HSE predicts that Te at a substitutional site adjacent to a lattice vacancy (Te_Si–V_Si) in Si (charge +1, spin 1/2, about Cs symmetry, nucleus: Si with 3 Si at 2.35 to 2.48 Å, 3.7 Å from the atom with the most spin, mean of 2 alike) (remark: the isotropic part lacks core polarization) has an isotropic ²⁹Si hyperfine coupling a of -27.0 MHz and an axial ²⁹Si hyperfine coupling b (A∥ = a + 2b) of -2.00 MHz. HSE predicts that Ge on Si's site next to N on O's site in alpha-quartz SiO2 [P3221] (charge 0, spin 1/2, about C1 symmetry, nucleus: Si with 3 O at 1.60 to 1.61 Å and 1 N at 1.71 Å, 1.71 Å from the atom with the most spin) (remark: the isotropic part lacks core polarization) has an isotropic ²⁹Si hyperfine coupling a of 38.1 MHz and an axial ²⁹Si hyperfine coupling b (A∥ = a + 2b) of 0.69 MHz.